Relaxed structures from a DFT study of these cases:
- a 2-atom In cluster on TiN(111), with a full layer of NH in the places of the next N
- a single In adatom on TiN(111), with a full layer of NH in the places of the next N
- a 3-atom In cluster on TiN(111), with a full layer of NH in the places of the next N
- a 4-atom In cluster on TiN(111), with a full layer of NH in the places of the next N

They can include metastable forms and reference structures, such as a clean host or a free molecule. Learned potentials proposed many of the starting structures, and made any amorphous part.

A slab (H12InN48O12Ti48), relaxed in r2SCAN+rVV10 with the first 48 atoms held:
121
Lattice="10.3475 0 0 -5.1737 8.9612 0 0 0 28.9" pbc="T T F"
O 1.725 0 2
O 6.898 0 2
O -0.862 1.494 2
O 4.311 1.494 2
O 1.725 2.987 2
O 6.898 2.987 2
O -0.862 4.481 2
O 4.311 4.481 2
O -3.449 5.974 2
O 1.725 5.974 2
O -0.862 7.468 2
O 4.311 7.468 2
Ti 3.449 0 2.95
Ti 8.623 0 2.95
Ti 0.862 1.494 2.95
Ti 6.036 1.494 2.95
Ti -1.725 2.987 2.95
Ti 3.449 2.987 2.95
Ti 0.862 4.481 2.95
Ti 6.036 4.481 2.95
Ti -1.725 5.974 2.95
Ti 3.449 5.974 2.95
Ti -4.312 7.468 2.95
Ti 0.862 7.468 2.95
N 0 0 4.17
N 5.174 0 4.17
N 2.587 1.494 4.17
N 7.761 1.494 4.17
N 0 2.987 4.17
N 5.174 2.987 4.17
N -2.587 4.481 4.17
N 2.587 4.481 4.17
N 0 5.974 4.17
N 5.174 5.974 4.17
N -2.587 7.468 4.17
N 2.587 7.468 4.17
Ti 1.725 0 5.389
Ti 6.898 0 5.389
Ti -0.862 1.494 5.389
Ti 4.311 1.494 5.389
Ti 1.725 2.987 5.389
Ti 6.898 2.987 5.389
Ti -0.862 4.481 5.389
Ti 4.311 4.481 5.389
Ti -3.449 5.974 5.389
Ti 1.725 5.974 5.389
Ti -0.862 7.468 5.389
Ti 4.311 7.468 5.389
N 3.447 0.001 6.604
N 8.62 0 6.604
N 0.86 1.498 6.607
N 6.037 1.491 6.604
N -1.725 2.987 6.611
N 3.451 2.989 6.604
N 0.863 4.481 6.611
N 6.041 4.481 6.607
N -1.725 5.975 6.611
N 3.451 5.972 6.604
N -4.311 7.47 6.604
N 0.86 7.464 6.607
Ti 10.341 0.002 7.818
Ti 2.588 1.499 7.819
Ti 7.754 1.482 7.832
Ti -0.006 2.997 7.848
Ti 5.178 2.983 7.818
Ti -2.575 4.481 7.848
Ti 2.601 4.481 7.832
Ti -0.006 5.965 7.848
Ti 5.179 5.979 7.818
Ti -2.594 7.48 7.832
Ti 2.588 7.462 7.818
Ti -0.006 8.96 7.818
N 1.722 0.004 9.043
N 4.311 1.494 9.045
N 9.479 1.495 9.047
N 1.727 2.994 9.047
N 6.903 2.982 9.047
N 4.316 4.481 9.043
N -3.445 5.979 9.047
N 1.727 5.968 9.047
N -0.869 7.467 9.047
N 4.311 7.468 9.045
N 1.722 8.957 9.043
N -0.862 4.481 9.085
Ti 0.879 1.465 10.223
Ti 6.003 4.481 10.223
Ti 0.879 7.497 10.223
Ti 8.633 0.008 10.278
Ti 6.037 1.505 10.277
Ti 3.439 2.983 10.278
Ti 8.615 2.974 10.29
Ti 0.877 4.481 10.29
Ti -1.732 5.987 10.29
Ti 3.439 5.98 10.278
Ti 6.037 7.457 10.277
Ti -1.715 8.955 10.278
N 0.003 0.006 11.348
N 2.581 1.494 11.348
N 5.177 2.993 11.348
N 5.177 5.969 11.348
N 2.581 7.468 11.348
N 0.003 8.956 11.348
N 7.756 1.487 11.363
N -0.006 2.998 11.423
N -2.575 4.481 11.423
N 2.595 4.481 11.363
N -0.006 5.964 11.423
N -2.591 7.475 11.363
H 0.317 2.435 12.21
H 7.124 4.481 12.21
H 0.317 6.527 12.21
H 5.195 0.038 12.362
H 2.609 1.457 12.362
H 7.748 1.474 12.378
H 5.132 2.985 12.362
H 2.611 4.48 12.378
H 5.132 5.975 12.362
H -2.599 7.487 12.378
H 2.608 7.504 12.362
H 5.194 8.924 12.362
In -0.861 4.481 13.077

A slab (H12InN48O12Ti48), relaxed in r2SCAN+rVV10 with the first 48 atoms held:
121
Lattice="10.3475 0 0 -5.1737 8.9612 0 0 0 28.9" pbc="T T F"
O 1.725 0 2
O 6.898 0 2
O -0.862 1.494 2
O 4.311 1.494 2
O 1.725 2.987 2
O 6.898 2.987 2
O -0.862 4.481 2
O 4.311 4.481 2
O -3.449 5.974 2
O 1.725 5.974 2
O -0.862 7.468 2
O 4.311 7.468 2
Ti 3.449 0 2.95
Ti 8.623 0 2.95
Ti 0.862 1.494 2.95
Ti 6.036 1.494 2.95
Ti -1.725 2.987 2.95
Ti 3.449 2.987 2.95
Ti 0.862 4.481 2.95
Ti 6.036 4.481 2.95
Ti -1.725 5.974 2.95
Ti 3.449 5.974 2.95
Ti -4.312 7.468 2.95
Ti 0.862 7.468 2.95
N 0 0 4.17
N 5.174 0 4.17
N 2.587 1.494 4.17
N 7.761 1.494 4.17
N 0 2.987 4.17
N 5.174 2.987 4.17
N -2.587 4.481 4.17
N 2.587 4.481 4.17
N 0 5.974 4.17
N 5.174 5.974 4.17
N -2.587 7.468 4.17
N 2.587 7.468 4.17
Ti 1.725 0 5.389
Ti 6.898 0 5.389
Ti -0.862 1.494 5.389
Ti 4.311 1.494 5.389
Ti 1.725 2.987 5.389
Ti 6.898 2.987 5.389
Ti -0.862 4.481 5.389
Ti 4.311 4.481 5.389
Ti -3.449 5.974 5.389
Ti 1.725 5.974 5.389
Ti -0.862 7.468 5.389
Ti 4.311 7.468 5.389
N 3.447 0 6.605
N 8.62 0.001 6.605
N 0.863 1.491 6.605
N 6.034 1.498 6.608
N -1.723 2.989 6.605
N 3.449 2.987 6.613
N 0.867 4.481 6.608
N 6.036 4.481 6.613
N -1.723 5.972 6.605
N 3.449 5.975 6.613
N 0.863 7.47 6.605
N 6.033 7.463 6.608
Ti 5.168 0.002 7.819
Ti 2.58 1.482 7.832
Ti 7.762 1.5 7.819
Ti 0.004 2.983 7.819
Ti 5.168 2.997 7.847
Ti -2.573 4.481 7.832
Ti 2.598 4.481 7.848
Ti 0.004 5.979 7.819
Ti 5.168 5.964 7.848
Ti -2.585 7.462 7.819
Ti 2.58 7.48 7.832
Ti 5.168 8.959 7.819
N 6.896 0.004 9.044
N -0.862 1.494 9.046
N 4.305 1.495 9.047
N 1.729 2.982 9.047
N 6.9 2.994 9.047
N -0.857 4.481 9.044
N 1.729 5.979 9.047
N 6.9 5.968 9.047
N -0.862 7.468 9.046
N 4.305 7.466 9.047
N -3.452 8.957 9.044
N 4.311 4.481 9.086
Ti 6.053 1.465 10.224
Ti 0.829 4.481 10.224
Ti -4.295 7.497 10.224
Ti 3.458 0.006 10.278
Ti 0.863 1.504 10.278
Ti 3.441 2.973 10.29
Ti 8.614 2.982 10.278
Ti 6.053 4.481 10.29
Ti -1.734 5.979 10.278
Ti 3.441 5.989 10.29
Ti 0.863 7.457 10.278
Ti 3.458 8.956 10.278
N 5.177 0.006 11.349
N 7.754 1.494 11.349
N 0.003 2.993 11.349
N 0.003 5.969 11.349
N -2.593 7.468 11.349
N -5.171 8.956 11.349
N 2.583 1.487 11.364
N 5.168 2.997 11.423
N -2.579 4.481 11.363
N 2.599 4.481 11.423
N 5.168 5.964 11.423
N 2.583 7.475 11.363
H 5.491 2.435 12.21
H 1.95 4.48 12.21
H 5.492 6.527 12.21
H 0.02 0.037 12.363
H 2.575 1.473 12.379
H 7.783 1.461 12.363
H -0.041 2.987 12.363
H -2.562 4.482 12.379
H -0.04 5.977 12.363
H -2.565 7.504 12.363
H 2.575 7.49 12.379
H 0.019 8.926 12.363
In 4.312 4.481 13.077

A slab (H12InN48O12Ti48), relaxed in RPBE with the first 48 atoms held:
121
Lattice="10.3475 0 0 -5.1737 8.9612 0 0 0 28.9" pbc="T T F"
O 1.725 0 2
O 6.898 0 2
O -0.862 1.494 2
O 4.311 1.494 2
O 1.725 2.987 2
O 6.898 2.987 2
O -0.862 4.481 2
O 4.311 4.481 2
O -3.449 5.974 2
O 1.725 5.974 2
O -0.862 7.468 2
O 4.311 7.468 2
Ti 3.449 0 2.95
Ti 8.623 0 2.95
Ti 0.862 1.494 2.95
Ti 6.036 1.494 2.95
Ti -1.725 2.987 2.95
Ti 3.449 2.987 2.95
Ti 0.862 4.481 2.95
Ti 6.036 4.481 2.95
Ti -1.725 5.974 2.95
Ti 3.449 5.974 2.95
Ti -4.312 7.468 2.95
Ti 0.862 7.468 2.95
N 0 0 4.17
N 5.174 0 4.17
N 2.587 1.494 4.17
N 7.761 1.494 4.17
N 0 2.987 4.17
N 5.174 2.987 4.17
N -2.587 4.481 4.17
N 2.587 4.481 4.17
N 0 5.974 4.17
N 5.174 5.974 4.17
N -2.587 7.468 4.17
N 2.587 7.468 4.17
Ti 1.725 0 5.389
Ti 6.898 0 5.389
Ti -0.862 1.494 5.389
Ti 4.311 1.494 5.389
Ti 1.725 2.987 5.389
Ti 6.898 2.987 5.389
Ti -0.862 4.481 5.389
Ti 4.311 4.481 5.389
Ti -3.449 5.974 5.389
Ti 1.725 5.974 5.389
Ti -0.862 7.468 5.389
Ti 4.311 7.468 5.389
N 3.447 0 6.637
N 8.621 0 6.637
N 0.864 1.492 6.637
N 6.033 1.498 6.641
N -1.724 2.989 6.637
N 3.45 2.988 6.646
N 0.868 4.481 6.641
N 6.035 4.481 6.646
N -1.724 5.972 6.637
N 3.45 5.974 6.646
N 0.864 7.47 6.637
N 6.033 7.463 6.641
Ti 5.168 0.002 7.874
Ti 2.58 1.482 7.888
Ti 7.762 1.499 7.874
Ti 0.004 2.983 7.874
Ti 5.168 2.998 7.908
Ti -2.573 4.481 7.888
Ti 2.599 4.481 7.908
Ti 0.004 5.978 7.874
Ti 5.168 5.964 7.908
Ti -2.586 7.462 7.874
Ti 2.58 7.479 7.888
Ti 5.168 8.96 7.874
N 6.896 0.003 9.116
N -0.862 1.494 9.117
N 4.305 1.497 9.123
N 1.731 2.983 9.123
N 6.899 2.994 9.123
N -0.859 4.481 9.117
N 1.731 5.978 9.123
N 6.899 5.967 9.123
N -0.862 7.468 9.117
N 4.305 7.464 9.123
N -3.451 8.958 9.117
N 4.312 4.481 9.166
Ti 6.055 1.461 10.315
Ti 0.824 4.481 10.315
Ti -4.292 7.501 10.315
Ti 3.461 0.007 10.367
Ti 0.863 1.507 10.367
Ti 3.443 2.977 10.4
Ti 8.611 2.981 10.367
Ti 6.048 4.481 10.4
Ti -1.736 5.981 10.367
Ti 3.443 5.985 10.4
Ti 0.863 7.455 10.367
Ti 3.461 8.954 10.367
N 5.178 0.003 11.468
N 2.582 1.486 11.485
N 7.756 1.492 11.468
N 0.001 2.993 11.468
N -2.578 4.481 11.485
N 0.001 5.969 11.468
N -2.592 7.47 11.468
N 2.582 7.476 11.485
N -5.169 8.958 11.468
N 5.17 2.994 11.552
N 2.594 4.481 11.552
N 5.17 5.968 11.552
H 5.5 2.421 12.336
H 1.933 4.481 12.335
H 5.501 6.54 12.335
H 0.02 0.042 12.487
H 2.566 1.457 12.505
H 7.787 1.456 12.487
H -0.046 2.983 12.487
H -2.544 4.481 12.505
H -0.046 5.978 12.487
H -2.561 7.506 12.487
H 2.566 7.505 12.505
H 0.02 8.92 12.487
In 4.311 4.481 13.292

A slab (H12InN48O12Ti48), relaxed in PBEsol with the first 48 atoms held:
121
Lattice="10.3475 0 0 -5.1737 8.9612 0 0 0 28.9" pbc="T T F"
O 1.725 0 2
O 6.898 0 2
O -0.862 1.494 2
O 4.311 1.494 2
O 1.725 2.987 2
O 6.898 2.987 2
O -0.862 4.481 2
O 4.311 4.481 2
O -3.449 5.974 2
O 1.725 5.974 2
O -0.862 7.468 2
O 4.311 7.468 2
Ti 3.449 0 2.95
Ti 8.623 0 2.95
Ti 0.862 1.494 2.95
Ti 6.036 1.494 2.95
Ti -1.725 2.987 2.95
Ti 3.449 2.987 2.95
Ti 0.862 4.481 2.95
Ti 6.036 4.481 2.95
Ti -1.725 5.974 2.95
Ti 3.449 5.974 2.95
Ti -4.312 7.468 2.95
Ti 0.862 7.468 2.95
N 0 0 4.17
N 5.174 0 4.17
N 2.587 1.494 4.17
N 7.761 1.494 4.17
N 0 2.987 4.17
N 5.174 2.987 4.17
N -2.587 4.481 4.17
N 2.587 4.481 4.17
N 0 5.974 4.17
N 5.174 5.974 4.17
N -2.587 7.468 4.17
N 2.587 7.468 4.17
Ti 1.725 0 5.389
Ti 6.898 0 5.389
Ti -0.862 1.494 5.389
Ti 4.311 1.494 5.389
Ti 1.725 2.987 5.389
Ti 6.898 2.987 5.389
Ti -0.862 4.481 5.389
Ti 4.311 4.481 5.389
Ti -3.449 5.974 5.389
Ti 1.725 5.974 5.389
Ti -0.862 7.468 5.389
Ti 4.311 7.468 5.389
N 3.447 0 6.591
N 8.621 0 6.591
N 0.864 1.492 6.591
N 6.034 1.498 6.594
N -1.724 2.989 6.591
N 3.449 2.987 6.598
N 0.867 4.481 6.594
N 6.036 4.481 6.598
N -1.723 5.973 6.591
N 3.449 5.974 6.598
N 0.863 7.47 6.591
N 6.034 7.464 6.593
Ti 5.168 0.001 7.797
Ti 10.342 -0.001 7.797
Ti 2.581 1.483 7.809
Ti 7.763 1.499 7.797
Ti 0.004 2.983 7.797
Ti 5.168 2.996 7.824
Ti -2.575 4.481 7.809
Ti 2.597 4.481 7.824
Ti 0.003 5.979 7.797
Ti 5.168 5.965 7.824
Ti -2.585 7.462 7.797
Ti 2.581 7.479 7.809
N 6.897 0.003 9.01
N -0.862 1.494 9.012
N 4.306 1.496 9.013
N 1.729 2.983 9.013
N 6.9 2.993 9.013
N -0.859 4.481 9.01
N 1.729 5.978 9.013
N 6.9 5.968 9.013
N -0.862 7.468 9.012
N 4.306 7.466 9.013
N -3.451 8.959 9.01
N 4.312 4.481 9.052
Ti 3.459 0.006 10.229
Ti 0.863 1.505 10.229
Ti 6.054 1.463 10.178
Ti 3.441 2.974 10.246
Ti 8.613 2.982 10.229
Ti 0.827 4.481 10.178
Ti 6.052 4.481 10.246
Ti -1.735 5.98 10.229
Ti 3.441 5.988 10.246
Ti -4.294 7.499 10.178
Ti 0.863 7.456 10.229
Ti 3.459 8.955 10.229
N 5.178 0.006 11.305
N 2.584 1.488 11.318
N 7.754 1.493 11.305
N 0.003 2.994 11.305
N -2.581 4.481 11.319
N 0.003 5.968 11.305
N -2.594 7.468 11.305
N 2.584 7.473 11.318
N -5.17 8.956 11.305
N 5.168 2.996 11.376
N 2.597 4.481 11.376
N 5.168 5.965 11.376
H 5.501 2.42 12.163
H 1.932 4.481 12.163
H 5.502 6.542 12.163
H 0.022 0.042 12.327
H 2.578 1.479 12.342
H 7.786 1.454 12.327
H -0.048 2.986 12.327
H -2.57 4.481 12.342
H -0.047 5.976 12.327
H -2.561 7.508 12.327
H 2.579 7.483 12.342
H 0.022 8.919 12.327
In 4.312 4.481 13.015

A slab (H12In2N48O12Ti48), relaxed in r2SCAN+rVV10 with the first 48 atoms held:
122
Lattice="10.3475 0 0 -5.1737 8.9612 0 0 0 28.9" pbc="T T F"
O 1.725 0 2
O 6.898 0 2
O -0.862 1.494 2
O 4.311 1.494 2
O 1.725 2.987 2
O 6.898 2.987 2
O -0.862 4.481 2
O 4.311 4.481 2
O -3.449 5.974 2
O 1.725 5.974 2
O -0.862 7.468 2
O 4.311 7.468 2
Ti 3.449 0 2.95
Ti 8.623 0 2.95
Ti 0.862 1.494 2.95
Ti 6.036 1.494 2.95
Ti -1.725 2.987 2.95
Ti 3.449 2.987 2.95
Ti 0.862 4.481 2.95
Ti 6.036 4.481 2.95
Ti -1.725 5.974 2.95
Ti 3.449 5.974 2.95
Ti -4.312 7.468 2.95
Ti 0.862 7.468 2.95
N 0 0 4.17
N 5.174 0 4.17
N 2.587 1.494 4.17
N 7.761 1.494 4.17
N 0 2.987 4.17
N 5.174 2.987 4.17
N -2.587 4.481 4.17
N 2.587 4.481 4.17
N 0 5.974 4.17
N 5.174 5.974 4.17
N -2.587 7.468 4.17
N 2.587 7.468 4.17
Ti 1.725 0 5.389
Ti 6.898 0 5.389
Ti -0.862 1.494 5.389
Ti 4.311 1.494 5.389
Ti 1.725 2.987 5.389
Ti 6.898 2.987 5.389
Ti -0.862 4.481 5.389
Ti 4.311 4.481 5.389
Ti -3.449 5.974 5.389
Ti 1.725 5.974 5.389
Ti -0.862 7.468 5.389
Ti 4.311 7.468 5.389
N 8.622 0.003 6.603
N 0.861 1.491 6.603
N 6.032 1.497 6.606
N -1.726 2.992 6.606
N 3.45 2.984 6.609
N 0.869 4.482 6.605
N 6.036 4.481 6.617
N -1.723 5.972 6.609
N 3.453 5.975 6.614
N 0.865 7.468 6.603
N 6.033 7.464 6.613
N -1.729 8.956 6.605
Ti 10.336 0.01 7.828
Ti 2.578 1.479 7.825
Ti 7.757 1.499 7.814
Ti 0.004 2.988 7.814
Ti 2.601 4.477 7.839
Ti 0.017 5.975 7.825
Ti -2.591 7.454 7.839
Ti 2.584 7.482 7.828
Ti -0.003 8.958 7.814
Ti 5.161 2.986 7.851
Ti -2.579 4.491 7.85
Ti 5.18 5.963 7.871
N 6.9 0.004 9.043
N 4.306 1.493 9.042
N 9.482 1.494 9.043
N 1.731 2.98 9.042
N -0.859 4.486 9.042
N 1.729 5.974 9.041
N -0.859 7.458 9.043
N -3.451 8.957 9.041
N 6.886 3.01 9.055
N 4.313 4.474 9.081
N -3.444 5.97 9.08
N 4.312 7.465 9.051
Ti 3.479 0.031 10.225
Ti 6.062 1.463 10.223
Ti 8.638 2.95 10.222
Ti 0.821 4.471 10.224
Ti 3.412 5.969 10.245
Ti -4.287 7.497 10.242
Ti 0.873 1.492 10.27
Ti 3.442 2.974 10.288
Ti 6.035 4.485 10.31
Ti -1.708 5.975 10.288
Ti 0.86 7.458 10.27
Ti 3.46 8.944 10.283
N 5.177 0.004 11.345
N -0.004 2.986 11.345
N 2.587 1.474 11.363
N 7.757 1.501 11.351
N 5.165 2.996 11.44
N -2.59 4.492 11.441
N 2.597 4.478 11.421
N 0.018 5.965 11.363
N -2.591 7.458 11.422
N 2.593 7.463 11.364
N 5.175 8.953 11.364
N 5.162 5.992 11.492
H 4.781 6.693 12.127
H 5.545 2.427 12.199
H 8.05 3.867 12.194
H 1.918 4.538 12.182
H -2.318 8.087 12.179
H 0.042 0.07 12.376
H 7.806 1.415 12.362
H 2.583 1.511 12.379
H -0.003 2.952 12.36
H -0.006 5.986 12.379
H 2.509 7.466 12.377
H 0.031 8.944 12.361
In 4.212 4.331 13.127
In -3.242 5.981 13.133

A slab (H12In2N48O12Ti48), relaxed in r2SCAN+rVV10 with the first 48 atoms held:
122
Lattice="10.3475 0 0 -5.1737 8.9612 0 0 0 28.9" pbc="T T F"
O 1.725 0 2
O 6.898 0 2
O -0.862 1.494 2
O 4.311 1.494 2
O 1.725 2.987 2
O 6.898 2.987 2
O -0.862 4.481 2
O 4.311 4.481 2
O -3.449 5.974 2
O 1.725 5.974 2
O -0.862 7.468 2
O 4.311 7.468 2
Ti 3.449 0 2.95
Ti 8.623 0 2.95
Ti 0.862 1.494 2.95
Ti 6.036 1.494 2.95
Ti -1.725 2.987 2.95
Ti 3.449 2.987 2.95
Ti 0.862 4.481 2.95
Ti 6.036 4.481 2.95
Ti -1.725 5.974 2.95
Ti 3.449 5.974 2.95
Ti -4.312 7.468 2.95
Ti 0.862 7.468 2.95
N 0 0 4.17
N 5.174 0 4.17
N 2.587 1.494 4.17
N 7.761 1.494 4.17
N 0 2.987 4.17
N 5.174 2.987 4.17
N -2.587 4.481 4.17
N 2.587 4.481 4.17
N 0 5.974 4.17
N 5.174 5.974 4.17
N -2.587 7.468 4.17
N 2.587 7.468 4.17
Ti 1.725 0 5.389
Ti 6.898 0 5.389
Ti -0.862 1.494 5.389
Ti 4.311 1.494 5.389
Ti 1.725 2.987 5.389
Ti 6.898 2.987 5.389
Ti -0.862 4.481 5.389
Ti 4.311 4.481 5.389
Ti -3.449 5.974 5.389
Ti 1.725 5.974 5.389
Ti -0.862 7.468 5.389
Ti 4.311 7.468 5.389
N 3.447 0.006 6.606
N 0.86 1.493 6.61
N 6.035 1.497 6.604
N -1.719 2.986 6.607
N 3.447 2.991 6.615
N 0.862 4.481 6.618
N 6.039 4.481 6.605
N -1.719 5.976 6.607
N 3.447 5.97 6.615
N 0.86 7.469 6.61
N 6.035 7.465 6.604
N 3.447 8.956 6.606
Ti 5.166 0.016 7.826
Ti 2.576 1.504 7.84
Ti 7.759 1.49 7.816
Ti 5.187 2.993 7.83
Ti -2.58 4.481 7.816
Ti 5.188 5.969 7.83
Ti -2.588 7.472 7.816
Ti 2.576 7.458 7.84
Ti 5.166 8.945 7.826
Ti 0.005 2.976 7.852
Ti 2.574 4.481 7.873
Ti 0.005 5.986 7.852
N 1.715 0.002 9.043
N -0.86 1.488 9.043
N 4.309 1.497 9.042
N 6.901 2.99 9.044
N -3.447 5.972 9.044
N -0.86 7.474 9.044
N 4.309 7.465 9.042
N 1.715 8.96 9.044
N 1.718 2.986 9.082
N -0.837 4.481 9.057
N 4.309 4.48 9.053
N 1.718 5.976 9.081
Ti 8.635 0.042 10.226
Ti 3.463 2.952 10.247
Ti 8.584 2.994 10.225
Ti -1.765 5.969 10.223
Ti 3.463 6.01 10.243
Ti -1.713 8.921 10.226
Ti 0.854 1.482 10.289
Ti 6.03 1.486 10.272
Ti 0.864 4.481 10.312
Ti 6.015 4.481 10.285
Ti 0.855 7.482 10.29
Ti 6.029 7.477 10.272
N 7.762 1.499 11.347
N -2.586 7.464 11.347
N 5.158 0.01 11.365
N 2.579 1.5 11.422
N 0.013 2.984 11.441
N 5.167 2.99 11.366
N -2.579 4.481 11.352
N 0.011 5.978 11.443
N 5.166 5.971 11.366
N 2.58 7.459 11.423
N 5.157 8.952 11.365
N 2.609 4.478 11.496
H 3.414 4.502 12.122
H 2.965 0.936 12.181
H -0.67 3.027 12.2
H -0.675 5.923 12.197
H 2.984 8.014 12.18
H 0.016 0.007 12.38
H 5.184 0.002 12.381
H 7.73 1.514 12.362
H 5.214 2.918 12.379
H 7.67 4.481 12.363
H 5.214 6.046 12.378
H -2.616 7.446 12.362
In 1.653 2.836 13.129
In 1.63 6.155 13.136

A slab (H12In2N48O12Ti48), relaxed in r2SCAN+rVV10 with the first 48 atoms held:
122
Lattice="10.3475 0 0 -5.1737 8.9612 0 0 0 28.9" pbc="T T F"
O 1.725 0 2
O 6.898 0 2
O -0.862 1.494 2
O 4.311 1.494 2
O 1.725 2.987 2
O 6.898 2.987 2
O -0.862 4.481 2
O 4.311 4.481 2
O -3.449 5.974 2
O 1.725 5.974 2
O -0.862 7.468 2
O 4.311 7.468 2
Ti 3.449 0 2.95
Ti 8.623 0 2.95
Ti 0.862 1.494 2.95
Ti 6.036 1.494 2.95
Ti -1.725 2.987 2.95
Ti 3.449 2.987 2.95
Ti 0.862 4.481 2.95
Ti 6.036 4.481 2.95
Ti -1.725 5.974 2.95
Ti 3.449 5.974 2.95
Ti -4.312 7.468 2.95
Ti 0.862 7.468 2.95
N 0 0 4.17
N 5.174 0 4.17
N 2.587 1.494 4.17
N 7.761 1.494 4.17
N 0 2.987 4.17
N 5.174 2.987 4.17
N -2.587 4.481 4.17
N 2.587 4.481 4.17
N 0 5.974 4.17
N 5.174 5.974 4.17
N -2.587 7.468 4.17
N 2.587 7.468 4.17
Ti 1.725 0 5.389
Ti 6.898 0 5.389
Ti -0.862 1.494 5.389
Ti 4.311 1.494 5.389
Ti 1.725 2.987 5.389
Ti 6.898 2.987 5.389
Ti -0.862 4.481 5.389
Ti 4.311 4.481 5.389
Ti -3.449 5.974 5.389
Ti 1.725 5.974 5.389
Ti -0.862 7.468 5.389
Ti 4.311 7.468 5.389
N 3.448 0.003 6.605
N 0.859 1.498 6.607
N 6.034 1.491 6.604
N 3.447 2.993 6.608
N 8.623 2.985 6.61
N 0.863 4.48 6.618
N 6.042 4.481 6.606
N -1.72 5.975 6.614
N 3.451 5.973 6.611
N -4.309 7.468 6.604
N 0.86 7.464 6.615
N 3.445 8.956 6.606
Ti 5.162 0.009 7.83
Ti 2.584 1.5 7.816
Ti 7.752 1.48 7.826
Ti 5.179 2.989 7.817
Ti -2.574 4.476 7.839
Ti 5.192 5.976 7.826
Ti -2.59 7.484 7.829
Ti 2.583 7.454 7.841
Ti 5.17 8.957 7.815
Ti -0.013 2.986 7.851
Ti 2.594 4.49 7.853
Ti 0.006 5.964 7.873
N 1.726 0.003 9.043
N 4.307 1.495 9.044
N 9.479 1.494 9.043
N 6.904 2.98 9.044
N 4.316 4.485 9.044
N -3.445 5.973 9.042
N 4.315 7.459 9.044
N 1.723 8.958 9.043
N 1.711 3.009 9.057
N -0.861 4.473 9.08
N 1.729 5.97 9.083
N -0.86 7.466 9.052
Ti 8.652 0.03 10.226
Ti 0.886 1.462 10.222
Ti 3.462 2.949 10.226
Ti 5.993 4.469 10.226
Ti -1.761 5.97 10.238
Ti 6.046 1.492 10.271
Ti 8.613 2.975 10.29
Ti 0.86 4.482 10.314
Ti 3.464 5.972 10.289
Ti 0.887 7.497 10.25
Ti 6.032 7.457 10.271
Ti -1.713 8.942 10.285
N 0.003 0.003 11.347
N 5.168 2.986 11.347
N 2.582 1.5 11.351
N 7.76 1.475 11.365
N -0.009 2.994 11.443
N -2.573 4.483 11.426
N 2.583 4.493 11.441
N 5.191 5.965 11.366
N -2.58 7.462 11.365
N 2.587 7.459 11.423
N 0.001 8.955 11.366
N -0.005 5.997 11.492
H -0.459 6.653 12.129
H 0.38 2.422 12.194
H 2.886 3.89 12.208
H 7.086 4.579 12.175
H 2.887 8.068 12.186
H 5.211 0.066 12.379
H 2.633 1.413 12.362
H 7.754 1.503 12.381
H 5.175 2.952 12.362
H 5.156 5.987 12.381
H -2.673 7.464 12.378
H -5.139 8.948 12.362
In -0.983 4.287 13.137
In 1.878 5.993 13.127
